crystal, space group, case, theory, E_vac − E_VBM [eV]
monoclinic BiNa3O4, P2/c, "(010)-oriented surface, 13.4 Å thick film", PBEsol, 4.7